r²SCAN on HSE06 geometries predicts that a complex of an Al substitutional and an In substitutional in c-Si (charge -1, spin 1/2, about C3v symmetry, nucleus: Si with 4 Si at 2.34 to 2.36 Å, 6.17 Å from the atom with the most spin, mean of 3 alike) has a net unpaired spin inside the atomic Voronoi polyhedron of 0.026 electrons.